According to r2SCAN, GaCdPS (space group R3m) (remark: signs depend on the cell's orientation) has a 33 component of the linear electro-optic tensor r of -2.93 pm/V, a 22 component of the linear electro-optic tensor r of 1.59 pm/V, a 51 component of the linear electro-optic tensor r of 1.28 pm/V and a 13 component of the linear electro-optic tensor r of 0.99 pm/V.

At the r2SCAN level, Mo2La2O9 (space group P1) (remark: signs depend on the cell's orientation) shows a 11 component of the linear electro-optic tensor r of -6.98 pm/V, a 43 component of the linear electro-optic tensor r of -3.12 pm/V, a 31 component of the linear electro-optic tensor r of -2.59 pm/V, a 13 component of the linear electro-optic tensor r of 2.03 pm/V, a 22 component of the linear electro-optic tensor r of -1.81 pm/V and a 42 component of the linear electro-optic tensor r of 1.72 pm/V.

According to r2SCAN, Mo3Y2O12 (space group P-421m) (remark: signs depend on the cell's orientation) has a 63 component of the linear electro-optic tensor r of -2.69 pm/V and a 41 component of the linear electro-optic tensor r of -2.63 pm/V.

At the r²SCAN and r²SCAN+rVV10 level, ordered WSe0.5S1.5 (space group Pm) (remark: signs depend on the cell's orientation) shows a 31 component of the linear electro-optic tensor r of 0.02 pm/V, a 13 component of the linear electro-optic tensor r of 0.01 pm/V, a 53 component of the linear electro-optic tensor r of 0.01 pm/V and a 23 component of the linear electro-optic tensor r of 0.01 pm/V.

At the r2SCAN level, Zn2CdMgO4 (space group I-42m) (remark: signs depend on the cell's orientation) shows a 41 component of the linear electro-optic tensor r of 3.17 pm/V and a 63 component of the linear electro-optic tensor r of 3.05 pm/V.

At the r2SCAN level, Nb2O5 (space group P212121) (remark: signs depend on the cell's orientation) shows a 52 component of the linear electro-optic tensor r of 3.56 pm/V, a 41 component of the linear electro-optic tensor r of 2.40 pm/V and a 63 component of the linear electro-optic tensor r of 1.33 pm/V.

According to r2SCAN, SnBi2SrO6 (space group R3) (remark: signs depend on the cell's orientation) has a 51 component of the linear electro-optic tensor r of -12.5 pm/V, a 13 component of the linear electro-optic tensor r of -12.5 pm/V, a 33 component of the linear electro-optic tensor r of -11.4 pm/V, a 22 component of the linear electro-optic tensor r of -8.79 pm/V, a 41 component of the linear electro-optic tensor r of -5.93 pm/V and a 11 component of the linear electro-optic tensor r of -5.13 pm/V.

At the r²SCAN and r²SCAN+rVV10 level, AlSbSe3 (space group Cmc21) (remark: signs depend on the cell's orientation) shows a 33 component of the linear electro-optic tensor r of 4.37 pm/V, a 42 component of the linear electro-optic tensor r of 4.27 pm/V, a 23 component of the linear electro-optic tensor r of 4.22 pm/V, a 51 component of the linear electro-optic tensor r of -1.52 pm/V and a 13 component of the linear electro-optic tensor r of 0.41 pm/V.

According to r²SCAN and r²SCAN+U, Ca2W3O8 (space group Cm) (remark: signs depend on the cell's orientation) has a 21 component of the linear electro-optic tensor r of 0.79 pm/V, a 13 component of the linear electro-optic tensor r of -0.71 pm/V and a 23 component of the linear electro-optic tensor r of -0.13 pm/V.

At the r²SCAN and r²SCAN+rVV10 level, Ge4SiS6 (space group Cc) (remark: signs depend on the cell's orientation) shows a 13 component of the linear electro-optic tensor r of -0.87 pm/V, a 11 component of the linear electro-optic tensor r of 0.82 pm/V, a 62 component of the linear electro-optic tensor r of -0.68 pm/V and a 23 component of the linear electro-optic tensor r of 0.47 pm/V.

At the r2SCAN level, CoPS (space group Pca21) (remark: signs depend on the cell's orientation) shows a 33 component of the linear electro-optic tensor r of -0.99 pm/V, a 23 component of the linear electro-optic tensor r of 0.58 pm/V, a 42 component of the linear electro-optic tensor r of 0.34 pm/V, a 13 component of the linear electro-optic tensor r of 0.30 pm/V and a 51 component of the linear electro-optic tensor r of 0.20 pm/V.

According to r²SCAN and r²SCAN+rVV10, Cd2Zn2TeSe3 (space group C2) (remark: signs depend on the cell's orientation) has a 32 component of the linear electro-optic tensor r of 2.81 pm/V, a 43 component of the linear electro-optic tensor r of 2.78 pm/V, a 61 component of the linear electro-optic tensor r of -2.57 pm/V, a 12 component of the linear electro-optic tensor r of -2.44 pm/V, a 41 component of the linear electro-optic tensor r of 2.14 pm/V and a 52 component of the linear electro-optic tensor r of 2.03 pm/V.